At the r2SCAN+rVV10 level, HgSnAs2 in I-42d shows a formation energy per atom of -0.03 eV atom⁻¹.